Computed values

* cubic tantalum carbide (TaC) [Fm$\bar{3}$m], Li$_{\mathrm{i}}$ migration: r²SCAN Bader charge on Li at the saddle point 0.76 e, magnetic moment of Li at the transition state 0.0 μB, defect relaxation volume in the saddle-point configuration 10.9 Å3, shortest Li-C interatomic distance at the saddle point 1.74 Å, shortest Li-Ta interatomic distance at the saddle point 2.02 Å
* single interstitial Li atom in a-Zn$_2$SiO$_4$, charge +1, mean over cells: r²SCAN (remark: a learned potential made the glass) atoms-in-molecules charge of Li in the pre-migration state 0.90 e, net spin moment at the initial site of the migration path 0 μB, d$_{NN}$(Li) in the initial state of migration 1.89 Å, E$_{strain}$(IS) of the amorphous host, migration 0.79 eV
* single interstitial Li atom in a-Y$_2$Si$_2$O$_7$, charge +1, mean over cells' lowest sites: r²SCAN (remark: a learned potential made the glass) q$_{Bader}$(Li) 0.91 e, net spin moment 0 μB
* one Li atom on a perfect InSe monolayer without a substrate, where it lands: r²SCAN+rVV10 q$_{Bader}$(Li) 0.91 e, nearest-neighbor Li–Se distance 2.58 Å
* one Li atom on free-standing graphene with a six-atom hole (one ring) whose 6 rim atoms each carry one H, where it lands: r²SCAN+rVV10 q$_{Bader}$(Li) 0.91 e, nearest-neighbor Li–C distance 2.14 Å
* single interstitial Li atom in a-Si$_4$O$_5$N$_2$, charge +1, mean over cells' lowest sites: r²SCAN (remark: a learned potential made the glass) q$_{Bader}$(Li) 0.93 e, net spin moment 0 μB
* tetragonal tungsten silicide (WSi$_2$) [I4/mmm], vacancy-assisted lithium migration, on Si's site, paired with a vacancy of Si: r²SCAN QTAIM charge of Li in the ground-state configuration 0.82 e, magnetic moment of the lithium atom in the minimum-energy configuration 0.0 μB, relaxation volume in the lowest-energy state -1.5 Å3, minimum Li-Si distance in the ground state 2.48 Å, minimum Li-W distance in the ground state 2.65 Å
* one Li atom on free-standing monolayer h-BN with a six-atom hole (one ring), where it lands: r²SCAN+rVV10 q$_{Bader}$(Li) 0.91 e, Hirshfeld moment on Li 0.12 μB, net spin moment 1 μB, nearest-neighbor Li–N distance 2.04 Å, nearest-neighbor Li–B distance 2.31 Å
* an extra Li atom in amorphous W2N, relaxed from the largest voids, mean over sites: r²SCAN (remark: a learned potential made the glass) net Bader charge on Li at the saddle point of the lowest-barrier jump 0.84 e, atomic volume of Li from Bader analysis, saddle point of the easiest hop 2.5 Å3, local magnetic moment of Li at the transition state of the lowest-barrier jump 0.0 μB, nearest-neighbour distance of Li at the saddle point of the lowest-barrier hop 1.79 Å
* single Li atom on freestanding 1H-WS$_2$ monolayer with an S divacancy formed by removing the top and bottom S atoms of one column, where it lands: r²SCAN+rVV10 q$_{Bader}$(Li) 0.92 e, Hirshfeld moment on Li 0.01 μB, net spin moment 1 μB, nearest-neighbor Li–W distance 2.93 Å
* an extra Li atom in amorphous LaAlO3, charge +1, mean over cells: r²SCAN (remark: a learned potential made the glass) atoms-in-molecules charge of Li in the pre-migration state 0.89 e, net spin moment at the initial site of the migration path 0 μB, d$_{NN}$(Li) in the initial state of migration 1.84 Å, E$_{strain}$(IS) of the amorphous host, migration 1.14 eV
* cubic lithium fluoride (LiF) [Fm$\bar{3}$m]: r²SCAN Bader charge of Li (on the site beside 6 F) 0.91 e, Bader charge of F (on the site beside 6 Li) -0.91 e
* wurtzite ZnO, complex formed by a lithium-on-zinc substitution and a vacant oxygen site, charge +1, atom: Li with 3 O at 1.87 to 1.88 Å, part of the defect: r²SCAN ground-state Bader charge of Li 0.85 e
* monoclinic indium gallium zinc oxide (InGaZnO$_4$) [P2/m], complex formed by a gallium antisite on the zinc site and a lithium-on-zinc substitution, Ga and Zn ordered in rows, charge 0, atom: Li with 5 O at 1.93 to 2.46 Å, part of the defect: r²SCAN ground-state Bader charge of Li 0.86 e
* single interstitial Li atom in a-WO$_3$, charge +1, mean over cells' lowest sites: r²SCAN (remark: a learned potential made the glass) q$_{Bader}$(Li) 0.93 e, net spin moment 0 μB
* interstitial Li in p-OSG (SiCOH), CH3/Si = 2/3, charge +1, mean over cells' lowest sites: r²SCAN (remark: the glass is a bond-switching model) q$_{Bader}$(Li) 0.92 e, net spin moment 0 μB
* cubic Ag [Fm$\bar{3}$m], Li substituting for Ag at the (111) coherent twin boundary: r²SCAN QTAIM charge of Li in the site adjacent to the fault plane 0.87 e, d$_{NN}$(Li), site closest to fault plane 2.885 Å, Q$_{Bader}$(Li), far from the fault 0.87 e, nearest-neighbor distance of Li far from the fault 2.883 Å, relaxation volume at a bulk-like site far from the fault plane -2.4 Å3
* cubic gallium phosphide (GaP) [F$\bar{4}$3m], interstitial Li at the (110) antiphase boundary, after sliding sideways from the ideal structure, charge +1: r²SCAN (VASP) Q$_{Bader}$(Li), lowest-energy fault site 0.9 e, closest lithium–phosphorus contact at the energetically preferred site inside the fault 2.385 Å, Q$_{Bader}$(Li), far from the fault 0.9 e, shortest Li–P bond length far from the fault 2.393 Å
* single Li atom inserted into an amorphous SiN:H network with 20 at.% H, charge +1, mean over cells' lowest sites: r²SCAN (remark: the glass is a bond-switching model) q$_{Bader}$(Li) 0.90 e, net spin moment 0 μB
* an extra Li atom in hydrogenated amorphous carbon (a-C:H) with 36% H, charge +1, mean over cells: r²SCAN (remark: the glass is a bond-switching model) atoms-in-molecules charge of Li at the migration TS 0.93 e, transition-state total magnetic moment for migration 0 μB, distance between Li and the closest neighboring atom in the activated state of migration 1.94 Å, strain energy of the glass at the transition state of migration 0.17 eV
* cubic zirconium nitride (ZrN) [Fm$\bar{3}$m], Li$_{\mathrm{i}}$ migration: r²SCAN Bader charge on Li at the saddle point 0.78 e, magnetic moment of Li at the transition state 0.0 μB, defect relaxation volume in the saddle-point configuration 10.2 Å3, shortest Li-N interatomic distance at the saddle point 1.73 Å, shortest Li-Zr interatomic distance at the saddle point 2.05 Å
* hexagonal tungsten carbide (WC) [P$\bar{6}$m2], Li$_{\mathrm{i}}$ migration: r²SCAN QTAIM charge of Li in the ground-state configuration 0.74 e, magnetic moment of the lithium atom in the minimum-energy configuration 0.0 μB, relaxation volume in the lowest-energy state 5.7 Å3, minimum Li-C distance in the ground state 1.76 Å, minimum Li-W distance in the ground state 2.26 Å
* single interstitial Li atom in a-Sc$_2$O$_3$, charge +1, mean over cells: r²SCAN (remark: a learned potential made the glass) atoms-in-molecules charge of Li at the migration TS 0.88 e, transition-state total magnetic moment for migration 0 μB, distance between Li and the closest neighboring atom in the activated state of migration 1.77 Å, strain energy of the glass at the transition state of migration 1.31 eV
* hexagonal tantalum silicide (TaSi$_2$) [P6$_2$22], lithium-on-silicon substitution: r²SCAN Li Bader charge 0.82 e, Li site moment, m(Li) 0.0 μB, defect relaxation volume 2.0 Å3, shortest Li-Si interatomic distance 2.51 Å, shortest Li-Ta interatomic distance 2.67 Å
* one Li atom on free-standing monolayer 1T-TiS2 with one S vacancy in the upper face, where it lands from above: r²SCAN+rVV10 q$_{Bader}$(Li) 0.91 e, Hirshfeld moment on Li 0.00 μB, net spin moment 3 μB, nearest-neighbor Li–S distance 2.36 Å
* cubic gallium antimonide (GaSb) [F$\bar{4}$3m], Li in an interstitial site at the intrinsic (111) stacking fault, charge +1: r²SCAN Q$_{Bader}$(Li), lowest-energy fault site 0.89 e, d$_{NN}$(Li), lowest-energy fault site 2.813 Å, Q$_{Bader}$(Li), far from the fault 0.88 e, nearest-neighbor distance of Li far from the fault 2.745 Å
* cubic Au [Fm$\bar{3}$m], Li_Au at the ISF on the (111) plane: r²SCAN (VASP) QTAIM charge of Li in the site adjacent to the fault plane 0.9 e, distance from Li on the site closest to the fault plane to its nearest Au neighbor 2.879 Å, off-center displacement of Li at the site closest to the fault plane 0.00 Å, Q$_{Bader}$(Li), far from the fault 0.9 e, shortest Li–Au bond length far from the fault 2.877 Å, off-site shift Δr(Li) at a site remote from the fault 0.00 Å
* single interstitial Li atom in a-AlN, charge +1, mean over cells: r²SCAN (remark: a learned potential made the glass) atoms-in-molecules charge of Li at the migration TS 0.86 e, transition-state total magnetic moment for migration 0 μB, distance between Li and the closest neighboring atom in the activated state of migration 1.95 Å, strain energy of the glass at the transition state of migration 1.72 eV
* extra lithium atom in organosilicate glass (SiCOH) with one methyl group per three Si, charge +1, mean over cells' lowest sites: r²SCAN (remark: the glass is a bond-switching model) q$_{Bader}$(Li) 0.92 e, net spin moment 0 μB
* trigonal tantalum nitride (Ta$_2$N) [P$\bar{3}$1m], lithium in an interstitial position: r²SCAN Li Bader charge 0.73 e, Li site moment, m(Li) 0.0 μB, defect relaxation volume 6.5 Å3, shortest Li-N interatomic distance 2.18 Å, shortest Li-Ta interatomic distance 2.23 Å
* lone Li atom on a substrate-free pristine 1T-PtSe$_2$ single layer, where it lands: r²SCAN+rVV10 q$_{Bader}$(Li) 0.90 e, nearest-neighbor Li–Se distance 2.55 Å, nearest-neighbor Li–Pt distance 2.78 Å
* single interstitial Li atom in a-Ta$_2$N, relaxed from the largest voids, mean over sites: r²SCAN (remark: a learned potential made the glass) net Bader charge on Li at the saddle point of the lowest-barrier jump 0.82 e, atomic volume of Li from Bader analysis, saddle point of the easiest hop 2.7 Å3, local magnetic moment of Li at the transition state of the lowest-barrier jump 0.0 μB, nearest-neighbour distance of Li at the saddle point of the lowest-barrier hop 1.88 Å